First-principles data

## RuTlF6 [R-3m], (11-20) surface, 3.9 Å film
DFT (PBEsol) results
electron affinity (EA): 6.4 eV